CuAl5 (P-3m1) by PET-MAD-S 1.6 (machine-learned potential) => formation enthalpy 0.01 eV per atom
NbW3 (Ama2) by PBEsol => formation enthalpy 0.09 eV per atom
Ca2CrNiO6 (P4/mmm) by BLYP => magnetic moment 0.08 μB/atom
Sn2Zn3SSe4 (Cm) by MACE-MPA-0 (machine-learned potential) (remark: without LO-TO splitting) => ω_max(Γ) 267 cm⁻¹
rutile GeO2 (P42/mnm), biaxially strained by -2% in the (001) plane by LAK => harmonic mean of the directional hole effective masses 1.281 m0, strain energy per atom 10.53 meV/atom, average in-plane normal stress (+ tensile, − compressive) -9.035 GPa
PtCoO2 delafossite, -4.5% strain applied along the [11-20] axis by PET-OMat-S (machine-learned potential) => strain energy per atom 19.47 meV/atom, applied uniaxial stress (σ > 0 for tension) -13.64 GPa
Pb2P2O7 (P21/c) by HSE06@PBE => calculated band-gap energy 5.05 eV
MoMnB2 (I41md) by PBEsol => density of states N(E) averaged over approximately EF ± 0.2 eV 0.479 states/eV per atom, spin polarization around the Fermi energy 2.73 %, max. atomic spin moment ms 1.951 μB
Cd5S4Se (R3m) by MACE-MPA-0 (machine-learned potential) => formation enthalpy -0.64 eV per atom
AlS (P63mc), constrained to the GaS lattice by r2SCAN+D3(BJ)-ATM => harmonic mean of the directional hole effective masses 0.650 m0
BiSbSe3 (C2/m) by LDA (remark: doubtful: it includes the strain energy of another functional's geometry) => formation enthalpy -0.23 eV per atom
HfPtS4 (P2/m), +1.5% biaxial strain in the (100) plane by PET-MAD-S 1.6+D3(BJ) (machine-learned potential) => strain energy per atom 3.795 meV/atom, average in-plane normal stress (+ tensile, − compressive) 1.961 GPa
Ti4Hf4CN7 (Amm2) by MACE-MPA-0 (machine-learned potential) => formation enthalpy -1.70 eV per atom
SiGe (Pmma) by r2SCAN => calculated band-gap energy 0.60 eV; vs measured: Si0.5Ge0.5 (alloy, amorphous): optical gap 1.45 eV (film, hydrogenated a-Si,Ge:H, about 50 at.% Ge, glow discharge, Tauc plot)
Cd3S2Te (P3m1), -3% biaxial strain in the (0001) plane by r2SCAN (remark: without LO-TO splitting) => ω_max(Γ) 300 cm⁻¹
MgCdZn2Se4 (Pm) by PBEsol => density 4.899 g cm⁻³, mean NN distance 2.481 Å, unit cell dimension a 7.098 Å, cell parameter along the b axis 4.112 Å, unit-cell parameter c 7.172 Å, cell angle beta (conventional cell) 109.2 deg
YSc2N3 (C2/m), +1.5% (001) biaxial strain, out-of-plane dimension fixed by PBE (remark: doubtful: the gap is so narrow that the bands may be crossed or inverted) => calculated band-gap energy 0.06 eV
CaAl2HfO6 (R32), pressurized to 9 GPa by GLLB-SC => calculated lowest direct bandgap 6.772 eV
rutile SnO2 (P42/mnm), +3% biaxial strain in the (001) plane, other dimensions held by PET-MAD-S 1.6 (machine-learned potential) => lowest zone-centre optic mode frequency (negative when imaginary) 127.1 cm⁻¹
WReS4, sheet, uniaxially strained in-plane by +2%, normal to a shortest lattice vector by LDA => transverse in-plane strain ε_trans -0.387 %
Be9V6Mn6Cu8 (Fm-3m) by PBE => cell volume per atom 11.5 Å^3/atom
SnGe4SiN8 (Pm), -1.6% strain applied along the [100] axis by PBEsol => longest Ge–X distance (X = first-shell neighbor) 1.893 Å, average transverse strain 0.421 %
ReMn5Pt2 (Amm2), -1.6% uniaxial strain along [001] by MACE-MPA-0 (machine-learned potential) => cell volume per atom 13.6 Å^3/atom
Mo2S3Se (P3m1), +1% strain applied along the [1-100] axis by MACE-MPA-0+D3(BJ) (machine-learned potential) => cell volume per atom 18.4 Å^3/atom
Ni2GeSi (P21/m), +2% (001) biaxial strain, out-of-plane dimension fixed by PBEsol => mean NN distance 2.315 Å, smallest first-neighbour distance of nickel 2.284 Å, longest Ni–X distance (X = first-shell neighbor) 2.819 Å
CsPbF3 (I4/mcm) by PBE => formation enthalpy -2.51 eV per atom
LaIn2N3 (P-3m1), P3m1 order with 17% unlike pairs by PBEsol => cell volume per atom 14.3 Å^3/atom
ZrVMo2Si4 (Pmm2) by PBE => formation enthalpy -0.28 eV per atom
tetragonal perovskite SrHfO3 by r2SCAN => calculated band-gap energy 4.40 eV; vs measured: SrHfO3 (cubic perovskite, Pm-3m): band gap 6.1 eV
SnGe3Se4 (Pm), -2% strain applied along the [100] axis by LDA (remark: doubtful: the gap is so narrow that the bands may be inverted) => me* 0.17 m0
InScN2 (P3m1), P3m1 order with 12% unlike pairs by PET-MAD-S 1.6 (machine-learned potential) => cell volume per atom 14.6 Å^3/atom
Ti2W5 (Fmmm), +1.5% [001] uniaxial strain, lateral dimensions fixed by PBE => density of states N(E) averaged over approximately EF ± 0.2 eV 0.898 states/eV per atom